Q: What does transition-state theory with Eckart tunneling on PBE0-D3(BJ)//ωB97X-D3(BJ) give for the gas-phase protolysis SiH3N(CH3)2 + (CH3)3CNH2 → SiH2(N(CH3)2)(NHC(CH3)3) + H2 (remark: the same calculation in ωB97M-V missed its lab check on rates)?
A: The log10 of the rate constant in cm³ molecule⁻¹ s⁻¹ (100 °C, high-pressure limit) is -32.6, the log10 of the rate constant in cm³ molecule⁻¹ s⁻¹ (200 °C, high-pressure limit) is -29.3, the log10 of the rate constant in cm³ molecule⁻¹ s⁻¹ (300 °C, high-pressure limit) is -27.1 and the log10 of the rate constant in cm³ molecule⁻¹ s⁻¹ (400 °C, high-pressure limit) is -25.4.

Task: estimate the transition-state theory with Eckart tunneling on r²SCAN-D4//ωB97X-D3(BJ) result for the gas-phase reaction Ru(cyclo[CHCHCHCHN])(EtCp) + C6H5OH → Ru(OC6H5)(cyclo[CHCHCHCHN]) + EtCpH (second reactant: a molecular model of a phenolic hydroxyl; surface modeled: an oxidised carbon mask, or a resist; EtCpH: 1-ethylcyclopentadiene) (remark: not checked against measurements; part of the path wasn't followed, so the barrier may be higher).
Answer: log10 of the rate constant in cm³ molecule⁻¹ s⁻¹ (100 °C, high-pressure limit) -38.9, log10 of the rate constant in cm³ molecule⁻¹ s⁻¹ (200 °C, high-pressure limit) -33.1, log10 of the rate constant in cm³ molecule⁻¹ s⁻¹ (300 °C, high-pressure limit) -30.0 and log10 of the rate constant in cm³ molecule⁻¹ s⁻¹ (400 °C, high-pressure limit) -27.8

Q: What does transition-state theory with Eckart tunneling on PBE0-D3(BJ)//ωB97X-D3(BJ) give for the gas-phase oxidative addition MoHCp(CO)2 + CH3OH → MoH2(CH3O)Cp(CO)2 (remark: the same calculation in ωB97M-V missed its lab check on rates; may be far slower at low pressure)?
A: The log10 of the rate constant in cm³ molecule⁻¹ s⁻¹ (100 °C, high-pressure limit) is -16.3, the log10 of the rate constant in cm³ molecule⁻¹ s⁻¹ (200 °C, high-pressure limit) is -16.0, the log10 of the rate constant in cm³ molecule⁻¹ s⁻¹ (300 °C, high-pressure limit) is -15.7 and the log10 of the rate constant in cm³ molecule⁻¹ s⁻¹ (400 °C, high-pressure limit) is -15.5.

Q: What does transition-state theory with Eckart tunneling on r²SCAN-D4//ωB97X-D3(BJ) give for the gas-phase reaction RuO4 + SiCl(OSiH3)3 → RuO3(OSi(OSiH3)3)Cl (second reactant: a molecular model of a chloride; surface modeled: silica) (remark: not checked against measurements)?
A: The log10 of the rate constant in cm³ molecule⁻¹ s⁻¹ (100 °C, high-pressure limit) is -32.8, the log10 of the rate constant in cm³ molecule⁻¹ s⁻¹ (200 °C, high-pressure limit) is -29.1, the log10 of the rate constant in cm³ molecule⁻¹ s⁻¹ (300 °C, high-pressure limit) is -26.7 and the log10 of the rate constant in cm³ molecule⁻¹ s⁻¹ (400 °C, high-pressure limit) is -24.9.

Task: estimate the transition-state theory with Eckart tunneling on PW6B95-D3(BJ)//ωB97X-D3(BJ) result for the gas-phase reaction between RuOF4 and SiH2Cl2 yielding the addition product Ru(SiH2ClO)ClF4 (remark: not checked against measurements; spin-contaminated; part of the path wasn't followed, so the barrier may be higher; needs a change of spin, so may be far slower; may be far slower at low pressure; a path in another spin may be far faster).
Answer: log10 of the rate constant in cm³ molecule⁻¹ s⁻¹ (100 °C, singlet path, high-pressure limit) -32.8, log10 of the rate constant in cm³ molecule⁻¹ s⁻¹ (200 °C, singlet path, high-pressure limit) -28.9, log10 of the rate constant in cm³ molecule⁻¹ s⁻¹ (300 °C, singlet path, high-pressure limit) -26.4 and log10 of the rate constant in cm³ molecule⁻¹ s⁻¹ (400 °C, singlet path, high-pressure limit) -24.5

Q: What does transition-state theory with Eckart tunneling on ωB97M-V//ωB97X-D3(BJ) give for the protonolysis reaction MoClF3(g) + HF(g) → MoF4(g) + HCl(g) (remark: this method missed its lab check on rates)?
A: The log10 of the rate constant in cm³ molecule⁻¹ s⁻¹ (100 °C, high-pressure limit) is -17.9, the log10 of the rate constant in cm³ molecule⁻¹ s⁻¹ (200 °C, high-pressure limit) is -16.8, the log10 of the rate constant in cm³ molecule⁻¹ s⁻¹ (300 °C, high-pressure limit) is -16.1 and the log10 of the rate constant in cm³ molecule⁻¹ s⁻¹ (400 °C, high-pressure limit) is -15.6.

Task: estimate the transition-state theory with Eckart tunneling on ωB97M-V//ωB97X-D3(BJ) result for the protonolysis reaction Ta(OH)F4(g) + H2O(g) → Ta(OH)2F3(g) + HF(g) (remark: this method missed its lab check on rates).
Answer: log10 of the rate constant in cm³ molecule⁻¹ s⁻¹ (100 °C, high-pressure limit) -15.6, log10 of the rate constant in cm³ molecule⁻¹ s⁻¹ (200 °C, high-pressure limit) -15.1, log10 of the rate constant in cm³ molecule⁻¹ s⁻¹ (300 °C, high-pressure limit) -14.8 and log10 of the rate constant in cm³ molecule⁻¹ s⁻¹ (400 °C, high-pressure limit) -14.5

Q: What does transition-state theory with Eckart tunneling on CCSD(T)//ωB97X-D3(BJ) give for the protonolysis reaction Nb(CH3)3Cl2(g) + HCOOH(g) → Nb(HCOO)(CH3)3Cl(g) + HCl(g) (remark: the same calculation in ωB97M-V missed its lab check on rates; its basis overbinds saddles with such heavy atoms, so the barrier is probably too low)?
A: The log10 of the rate constant in cm³ molecule⁻¹ s⁻¹ (100 °C, high-pressure limit) is -16.6, the log10 of the rate constant in cm³ molecule⁻¹ s⁻¹ (200 °C, high-pressure limit) is -16.2, the log10 of the rate constant in cm³ molecule⁻¹ s⁻¹ (300 °C, high-pressure limit) is -15.9 and the log10 of the rate constant in cm³ molecule⁻¹ s⁻¹ (400 °C, high-pressure limit) is -15.7.

Q: What does transition-state theory with Eckart tunneling on ωB97M-V//ωB97X-D3(BJ) give for the ligand-exchange pathway from WH3Cl2 + SiH4 to WH4Cl + SiH3Cl in the gas phase (remark: not checked against measurements; strong spin-orbit coupling is left out)?
A: The log10 of the rate constant in cm³ molecule⁻¹ s⁻¹ (100 °C, high-pressure limit) is -23.2, the log10 of the rate constant in cm³ molecule⁻¹ s⁻¹ (200 °C, high-pressure limit) is -21.1, the log10 of the rate constant in cm³ molecule⁻¹ s⁻¹ (300 °C, high-pressure limit) is -19.7 and the log10 of the rate constant in cm³ molecule⁻¹ s⁻¹ (400 °C, high-pressure limit) is -18.7.

Q: What does transition-state theory with Eckart tunneling on r²SCAN-D4//ωB97X-D3(BJ) give for the bimolecular gas-phase insertion step GeH2 + AlF3 → Al(GeH2F)F2 (remark: the same calculation in ωB97M-V missed its lab check on rates; overstated, as the saddle lies below the reactants; may be far slower at low pressure)?
A: The log10 of the rate constant in cm³ molecule⁻¹ s⁻¹ (100 °C, high-pressure limit) is -9.5, the log10 of the rate constant in cm³ molecule⁻¹ s⁻¹ (200 °C, high-pressure limit) is -9.4, the log10 of the rate constant in cm³ molecule⁻¹ s⁻¹ (300 °C, high-pressure limit) is -9.4 and the log10 of the rate constant in cm³ molecule⁻¹ s⁻¹ (400 °C, high-pressure limit) is -9.4.

Task: estimate the transition-state theory with Eckart tunneling on ωB97M-V//ωB97X-D3(BJ) (ωB97X-V for some structures) result for the gas-phase oxygen transfer MoCp(CO)(NO) + N2O → MoOCp(CO)(NO) + N2 (remark: this method missed its lab check on rates; overstated, as the saddle lies below the reactants; a far lower saddle may exist).
Answer: log10 of the rate constant in cm³ molecule⁻¹ s⁻¹ (100 °C, high-pressure limit) -14.3, log10 of the rate constant in cm³ molecule⁻¹ s⁻¹ (200 °C, high-pressure limit) -14.3, log10 of the rate constant in cm³ molecule⁻¹ s⁻¹ (300 °C, high-pressure limit) -14.2 and log10 of the rate constant in cm³ molecule⁻¹ s⁻¹ (400 °C, high-pressure limit) -14.1

Q: What does transition-state theory with Eckart tunneling on CCSD(T)//ωB97X-D3(BJ) give for the protonolysis reaction WCl4F2(g) + HF(g) → WCl3F3(g) + HCl(g) (remark: the same calculation in ωB97M-V missed its lab check on rates; its basis overbinds saddles with such heavy atoms, so the barrier is probably too low)?
A: The log10 of the rate constant in cm³ molecule⁻¹ s⁻¹ (100 °C, high-pressure limit) is -23.5, the log10 of the rate constant in cm³ molecule⁻¹ s⁻¹ (200 °C, high-pressure limit) is -21.3, the log10 of the rate constant in cm³ molecule⁻¹ s⁻¹ (300 °C, high-pressure limit) is -19.8 and the log10 of the rate constant in cm³ molecule⁻¹ s⁻¹ (400 °C, high-pressure limit) is -18.8.

Task: estimate the transition-state theory with Eckart tunneling on PW6B95-D3(BJ)//ωB97X-D3(BJ) result for the ligand-exchange pathway from AlH(CH3)2 + SnCl4 to AlH(CH3)Cl + Sn(CH3)Cl3 in the gas phase (remark: not checked against measurements; overstated, as the saddle lies below the reactants).
Answer: log10 of the rate constant in cm³ molecule⁻¹ s⁻¹ (100 °C, high-pressure limit) -14.4, log10 of the rate constant in cm³ molecule⁻¹ s⁻¹ (200 °C, high-pressure limit) -14.5, log10 of the rate constant in cm³ molecule⁻¹ s⁻¹ (300 °C, high-pressure limit) -14.6 and log10 of the rate constant in cm³ molecule⁻¹ s⁻¹ (400 °C, high-pressure limit) -14.5

Task: estimate the transition-state theory with Eckart tunneling on r²SCAN-D4//ωB97X-D3(BJ) result for the gas-phase ligand exchange Mo((CH3)3CN)2(N(CH3)2)2 + SiH2Cl2 → MoH((CH3)3CN)2(N(CH3)2) + SiHCl2N(CH3)2 (remark: not checked against measurements; overstated, as the saddle lies below the reactants).
Answer: log10 of the rate constant in cm³ molecule⁻¹ s⁻¹ (100 °C, high-pressure limit) -17.3, log10 of the rate constant in cm³ molecule⁻¹ s⁻¹ (200 °C, high-pressure limit) -17.4, log10 of the rate constant in cm³ molecule⁻¹ s⁻¹ (300 °C, high-pressure limit) -17.3 and log10 of the rate constant in cm³ molecule⁻¹ s⁻¹ (400 °C, high-pressure limit) -17.3

Q: What does transition-state theory with Eckart tunneling on r²SCAN-D4//ωB97X-D3(BJ) give for the gas-phase abstraction Cu(P(CH3)3)Cp + O → Cu(P(CH2)(CH3)2)Cp + OH (remark: not checked against measurements; in ωB97M-V at 300 °C it's limited by collisions, so only an upper bound; overstated, as the saddle lies below the reactants; the pair may be trapped as a complex)?
A: The log10 of the rate constant in cm³ molecule⁻¹ s⁻¹ (100 °C, high-pressure limit) is -9.2, the log10 of the rate constant in cm³ molecule⁻¹ s⁻¹ (200 °C, high-pressure limit) is -9.2, the log10 of the rate constant in cm³ molecule⁻¹ s⁻¹ (300 °C, high-pressure limit) is -9.1 and the log10 of the rate constant in cm³ molecule⁻¹ s⁻¹ (400 °C, high-pressure limit) is -9.1.

Q: What does transition-state theory with Eckart tunneling on CCSD(T)//ωB97X-D3(BJ) give for the protonolysis reaction VOCl3(g) + CH3OH(g) → VO(CH3O)Cl2(g) + HCl(g) (remark: the same calculation in ωB97M-V missed its lab check on rates; its basis overbinds saddles with such heavy atoms, so the barrier is probably too low)?
A: The log10 of the rate constant in cm³ molecule⁻¹ s⁻¹ (100 °C, high-pressure limit) is -19.5, the log10 of the rate constant in cm³ molecule⁻¹ s⁻¹ (200 °C, high-pressure limit) is -18.3, the log10 of the rate constant in cm³ molecule⁻¹ s⁻¹ (300 °C, high-pressure limit) is -17.6 and the log10 of the rate constant in cm³ molecule⁻¹ s⁻¹ (400 °C, high-pressure limit) is -17.0.

Task: estimate the transition-state theory with Eckart tunneling on PW6B95-D3(BJ)//ωB97X-D3(BJ) result for the gas-phase ligand exchange SiH2Cl2 + SiH4 → SiH3Cl + SiH3Cl (remark: not checked against measurements).
Answer: log10 of the rate constant in cm³ molecule⁻¹ s⁻¹ (100 °C, high-pressure limit) -36.1, log10 of the rate constant in cm³ molecule⁻¹ s⁻¹ (200 °C, high-pressure limit) -31.1, log10 of the rate constant in cm³ molecule⁻¹ s⁻¹ (300 °C, high-pressure limit) -27.8 and log10 of the rate constant in cm³ molecule⁻¹ s⁻¹ (400 °C, high-pressure limit) -25.5

Task: estimate the transition-state theory with Eckart tunneling on PBE0-D3(BJ)//ωB97X-D3(BJ) result for the gas-phase ligand exchange SiH2I2 + Al(C2H5)3 → SiH2ICH2CH3 + Al(C2H5)2I (remark: not checked against measurements).
Answer: log10 of the rate constant in cm³ molecule⁻¹ s⁻¹ (100 °C, high-pressure limit) -22.1, log10 of the rate constant in cm³ molecule⁻¹ s⁻¹ (200 °C, high-pressure limit) -20.9, log10 of the rate constant in cm³ molecule⁻¹ s⁻¹ (300 °C, high-pressure limit) -20.0 and log10 of the rate constant in cm³ molecule⁻¹ s⁻¹ (400 °C, high-pressure limit) -19.4

Q: What does transition-state theory with Eckart tunneling on r²SCAN-D4//ωB97X-D3(BJ) give for the gas-phase addition Mo((CH3)3CN)2Cl2 + SiH2Cl2 → Mo(SiH2ClNC(CH3)3)((CH3)3CN)Cl3 (remark: not checked against measurements; part of the path wasn't followed, so the barrier may be higher; may be far slower at low pressure)?
A: The log10 of the rate constant in cm³ molecule⁻¹ s⁻¹ (100 °C, high-pressure limit) is -25.8, the log10 of the rate constant in cm³ molecule⁻¹ s⁻¹ (200 °C, high-pressure limit) is -23.8, the log10 of the rate constant in cm³ molecule⁻¹ s⁻¹ (300 °C, high-pressure limit) is -22.5 and the log10 of the rate constant in cm³ molecule⁻¹ s⁻¹ (400 °C, high-pressure limit) is -21.6.

Task: estimate the transition-state theory with Eckart tunneling on PBE0-D3(BJ)//ωB97X-D3(BJ) result for the gas-phase protolysis TaCl5 + CH3SH → Ta(CH3S)Cl4 + HCl (remark: the same calculation in ωB97M-V missed its lab check on rates).
Answer: log10 of the rate constant in cm³ molecule⁻¹ s⁻¹ (100 °C, high-pressure limit) -15.9, log10 of the rate constant in cm³ molecule⁻¹ s⁻¹ (200 °C, high-pressure limit) -15.5, log10 of the rate constant in cm³ molecule⁻¹ s⁻¹ (300 °C, high-pressure limit) -15.2 and log10 of the rate constant in cm³ molecule⁻¹ s⁻¹ (400 °C, high-pressure limit) -15.0

Q: What does transition-state theory with Eckart tunneling on PBE0-D3(BJ)//ωB97X-D3(BJ) give for the protonolysis reaction TiCl4(g) + PH3(g) → Ti(PH2)Cl3(g) + HCl(g) (remark: the same calculation in ωB97M-V missed its lab check on rates)?
A: The log10 of the rate constant in cm³ molecule⁻¹ s⁻¹ (100 °C, high-pressure limit) is -31.4, the log10 of the rate constant in cm³ molecule⁻¹ s⁻¹ (200 °C, high-pressure limit) is -27.5, the log10 of the rate constant in cm³ molecule⁻¹ s⁻¹ (300 °C, high-pressure limit) is -24.8 and the log10 of the rate constant in cm³ molecule⁻¹ s⁻¹ (400 °C, high-pressure limit) is -22.9.

Q: What does transition-state theory with Eckart tunneling on PW6B95-D3(BJ)//ωB97X-D3(BJ) give for the gas-phase ligand exchange Cu(dmap)2 + AlH(CH3)2 → CuH(dmap) + Al(dmap)(CH3)2 (dmap: 1-dimethylamino-2-propoxide) (remark: not checked against measurements; in ωB97M-V at 300 °C it's limited by collisions, so only an upper bound; overstated, as the saddle lies below the reactants; the pair may be trapped as a complex)?
A: The log10 of the rate constant in cm³ molecule⁻¹ s⁻¹ (100 °C, high-pressure limit) is -9.5, the log10 of the rate constant in cm³ molecule⁻¹ s⁻¹ (200 °C, high-pressure limit) is -9.4, the log10 of the rate constant in cm³ molecule⁻¹ s⁻¹ (300 °C, high-pressure limit) is -9.4 and the log10 of the rate constant in cm³ molecule⁻¹ s⁻¹ (400 °C, high-pressure limit) is -9.4.

Task: estimate the transition-state theory with Eckart tunneling on PBE0-D3(BJ)//ωB97X-D3(BJ) result for the gas-phase reaction Mo(CO)5 + SiH(OSiH3)3 → MoH(Si(OSiH3)3)(CO)5 (second reactant: a molecular model of a hydride; surface modeled: silica) (remark: not checked against measurements; in ωB97M-V at 300 °C it's limited by collisions, so only an upper bound; a lower saddle may exist; part of the path wasn't followed, so the barrier may be higher; overstated, as the saddle lies below the reactants).
Answer: log10 of the rate constant in cm³ molecule⁻¹ s⁻¹ (100 °C, high-pressure limit) -9.7, log10 of the rate constant in cm³ molecule⁻¹ s⁻¹ (200 °C, high-pressure limit) -9.6, log10 of the rate constant in cm³ molecule⁻¹ s⁻¹ (300 °C, high-pressure limit) -9.6 and log10 of the rate constant in cm³ molecule⁻¹ s⁻¹ (400 °C, high-pressure limit) -9.9

Q: What does transition-state theory with Eckart tunneling on CCSD(T)//ωB97X-D3(BJ) give for the gas-phase ligand exchange TiHCpCl2 + SiH4 → TiH2CpCl + SiH3Cl (remark: not checked against measurements; its basis overbinds saddles with such heavy atoms, so the barrier is probably too low)?
A: The log10 of the rate constant in cm³ molecule⁻¹ s⁻¹ (100 °C, high-pressure limit) is -26.7, the log10 of the rate constant in cm³ molecule⁻¹ s⁻¹ (200 °C, high-pressure limit) is -24.0, the log10 of the rate constant in cm³ molecule⁻¹ s⁻¹ (300 °C, high-pressure limit) is -22.2 and the log10 of the rate constant in cm³ molecule⁻¹ s⁻¹ (400 °C, high-pressure limit) is -20.9.

Q: What does transition-state theory with Eckart tunneling on r²SCAN-D4//ωB97X-D3(BJ) give for the gas-phase oxidative addition W(CO)5 + H2S → WH(SH)(CO)5 (remark: the same calculation in ωB97M-V missed its lab check on rates; overstated, as the saddle lies below the reactants; may be far slower at low pressure)?
A: The log10 of the rate constant in cm³ molecule⁻¹ s⁻¹ (100 °C, high-pressure limit) is -10.3, the log10 of the rate constant in cm³ molecule⁻¹ s⁻¹ (200 °C, high-pressure limit) is -10.8, the log10 of the rate constant in cm³ molecule⁻¹ s⁻¹ (300 °C, high-pressure limit) is -11.1 and the log10 of the rate constant in cm³ molecule⁻¹ s⁻¹ (400 °C, high-pressure limit) is -11.3.

Q: What does transition-state theory with Eckart tunneling on r²SCAN-D4//ωB97X-D3(BJ) give for the gas-phase reaction HfCpCl3 + Si(OCH3)(OSiH3)3 → Hf(CH3O)Cl3 + Si(OSiH3)3(cyclo[CHCHCHCHCH]) (second reactant: a molecular model of a methoxy group; surface modeled: silica) (remark: not checked against measurements; another of the model's groups binds in the highest saddle, which may lie too low)?
A: The log10 of the rate constant in cm³ molecule⁻¹ s⁻¹ (100 °C, high-pressure limit) is -35.7, the log10 of the rate constant in cm³ molecule⁻¹ s⁻¹ (200 °C, high-pressure limit) is -32.0, the log10 of the rate constant in cm³ molecule⁻¹ s⁻¹ (300 °C, high-pressure limit) is -29.5 and the log10 of the rate constant in cm³ molecule⁻¹ s⁻¹ (400 °C, high-pressure limit) is -27.7.

Q: What does transition-state theory with Eckart tunneling on PBE0-D3(BJ)//ωB97X-D3(BJ) give for the gas-phase reaction between WOCl4 and H2S yielding the addition product W(OH)(SH)Cl4 (remark: not checked against measurements; may be far slower at low pressure)?
A: The log10 of the rate constant in cm³ molecule⁻¹ s⁻¹ (100 °C, high-pressure limit) is -26.4, the log10 of the rate constant in cm³ molecule⁻¹ s⁻¹ (200 °C, high-pressure limit) is -23.7, the log10 of the rate constant in cm³ molecule⁻¹ s⁻¹ (300 °C, high-pressure limit) is -21.9 and the log10 of the rate constant in cm³ molecule⁻¹ s⁻¹ (400 °C, high-pressure limit) is -20.6.

Q: What does transition-state theory with Eckart tunneling on ωB97M-V//ωB97X-D3(BJ) give for the ligand-exchange pathway from BBr3 + SiCl4 to BBr2Cl + SiBrCl3 in the gas phase (remark: not checked against measurements)?
A: The log10 of the rate constant in cm³ molecule⁻¹ s⁻¹ (100 °C, high-pressure limit) is -33.6, the log10 of the rate constant in cm³ molecule⁻¹ s⁻¹ (200 °C, high-pressure limit) is -29.7, the log10 of the rate constant in cm³ molecule⁻¹ s⁻¹ (300 °C, high-pressure limit) is -27.0 and the log10 of the rate constant in cm³ molecule⁻¹ s⁻¹ (400 °C, high-pressure limit) is -25.2.

Q: What does transition-state theory with Eckart tunneling on PBE0-D3(BJ)//ωB97X-D3(BJ) give for the gas-phase protolysis TaH3Cp2 + CH3CH2OH → TaH3(CH3CH2O)Cp + CpH (remark: the same calculation in ωB97M-V missed its lab check on rates; part of the path wasn't followed, so the barrier may be higher)?
A: The log10 of the rate constant in cm³ molecule⁻¹ s⁻¹ (100 °C, high-pressure limit) is -32.2, the log10 of the rate constant in cm³ molecule⁻¹ s⁻¹ (200 °C, high-pressure limit) is -28.5, the log10 of the rate constant in cm³ molecule⁻¹ s⁻¹ (300 °C, high-pressure limit) is -26.0 and the log10 of the rate constant in cm³ molecule⁻¹ s⁻¹ (400 °C, high-pressure limit) is -24.2.

Task: estimate the transition-state theory with Eckart tunneling on PBE0-D3(BJ)//ωB97X-D3(BJ) result for the abstraction reaction AlH(CH3)2 + CF3 → Al(CH3)2 + CHF3 in the gas phase.
Answer: log10 of the rate constant in cm³ molecule⁻¹ s⁻¹ (100 °C, high-pressure limit) -14.4, log10 of the rate constant in cm³ molecule⁻¹ s⁻¹ (200 °C, high-pressure limit) -14.3, log10 of the rate constant in cm³ molecule⁻¹ s⁻¹ (300 °C, high-pressure limit) -14.2 and log10 of the rate constant in cm³ molecule⁻¹ s⁻¹ (400 °C, high-pressure limit) -14.1

Task: estimate the transition-state theory with Eckart tunneling on ωB97M-V//ωB97X-D3(BJ) result for the formation of IrH2(NH2)(PF3)3 from IrH(PF3)3 and NH3 by gas-phase oxidative addition (remark: this method missed its lab check on rates; in ωB97M-V at 300 °C it's limited by the product's own Gibbs energy, so only an upper bound; a species has a lower, rearranged form; needs a change of spin, so may be far slower; may be far slower at low pressure; strong spin-orbit coupling is left out; the path may end in a higher isomer of the product; a species is a high-lying triplet, not what would really form).
Answer: log10 of the rate constant in cm³ molecule⁻¹ s⁻¹ (100 °C, singlet path, high-pressure limit) -46.9, log10 of the rate constant in cm³ molecule⁻¹ s⁻¹ (200 °C, singlet path, high-pressure limit) -39.7, log10 of the rate constant in cm³ molecule⁻¹ s⁻¹ (300 °C, singlet path, high-pressure limit) -35.0 and log10 of the rate constant in cm³ molecule⁻¹ s⁻¹ (400 °C, singlet path, high-pressure limit) -31.6

Task: estimate the transition-state theory with Eckart tunneling on CCSD(T)//ωB97X-D3(BJ) result for the ligand-exchange pathway from BBr2CH3 + Al(CH3)3 to BBr(CH3)2 + Al(CH3)2Br in the gas phase (remark: not checked against measurements; overstated, as the saddle lies below the reactants; its basis overbinds saddles with such heavy atoms, so the barrier is probably too low).
Answer: log10 of the rate constant in cm³ molecule⁻¹ s⁻¹ (100 °C, high-pressure limit) -15.0, log10 of the rate constant in cm³ molecule⁻¹ s⁻¹ (200 °C, high-pressure limit) -15.0, log10 of the rate constant in cm³ molecule⁻¹ s⁻¹ (300 °C, high-pressure limit) -14.9 and log10 of the rate constant in cm³ molecule⁻¹ s⁻¹ (400 °C, high-pressure limit) -14.9